Computed values

ordered Cd0.5Hg0.5S [No. 156], under biaxial strain of +0.8% in the (10-10) plane | LDA | minimum optical phonon frequency ω_min at the Γ point (imaginary modes negative): 29.91 1/cm
RuCoZnSi [F-43m], at 6 GPa | PET-OMat-S (machine-learned potential) | V/N: 12.3 A^3/atom
Ge1 S1 [No. 160] | PBE (remark: doubtful) | c: 9.943 Å
In1 Sb1 Se1 Te2, sheet | PBE | VBM depth below vacuum: 5.04 eV